First-principles data

zinc indium scandium oxide (Zn4InScO7) (space group P63/mmc, no. 194) by SevenNet-l3i5 (machine-learned potential) (remark: without LO-TO splitting) → maximum zone-center phonon frequency (no LO-TO splitting) 627 cm-1
AgHZnP2O7 (space group P-1, no. 2) by MACE-MPA-0 (machine-learned potential) → K_0 40 GPa
Ni6GeSi2 (space group P-62m) by SevenNet-0 (machine-learned potential) → isotropic shear modulus μ (Hill approximation) 42.95 GPa, isotropic Young's modulus in the Voigt–Reuss–Hill (VRH) scheme 119.5 GPa, elastic tensor component C11 244.2 GPa, elastic tensor component C12 169.1 GPa, elastic tensor component C13 164.6 GPa, elastic tensor component C33 190.4 GPa
intermetallic Ru5Ni (space group P-6m2, no. 187) by LDA → atomic volume 13 A^3/atom
indium antimonide (InSb) by optB88-vdW → K_0 38 GPa [measured: bulk modulus = 47.4 GPa (zincblende)]
Zn4SSeTe2 (space group P3m1, no. 156) by r²SCAN → m_h* (harmonic average over directions) 0.332 m0
scandium oxide (Sc2O3) (space group R3m, no. 160) by GW (G0W0 from PBE) → calculated band gap E_g 4.9 eV [measured: Sc2O3 (cubic, Ia-3): band gap = 6.0 eV]
K2In2IClBr2 (space group P4mm, no. 99) by GGA-PBE → average electronic part of the relative permittivity 4.130
ordered Hg0.8Zn0.2Se (space group R3m, no. 160), (0001) in-plane biaxial strain of +1%, no out-of-plane cell relaxation by GGA-PBEsol → mean nearest-neighbor separation 2.608 Å, shortest Zn nearest-neighbour distance 2.451 Å, maximum distance from Zn to its first-shell neighbors 2.573 Å
yttrium scandium gallium nitride (Y2Sc2GaN5) (space group R3m, no. 160) by GGA-PBEsol → theoretical density 5.615 g cm⁻³, mean nearest-neighbor separation 2.267 Å, lattice parameter a 3.262 Å, cell parameter along the c axis 39.22 Å, average distance from the Ga site to its 6 nearest neighbors 2.212 Å
Si3V2CN4 (space group R-3m, no. 166) by LDA → calculated band gap E_g 0.0 eV
hafnium platinum sulfide (HfPtS4) (space group P2/m, no. 10) by PBE+D3(BJ) → atomic volume 20 A^3/atom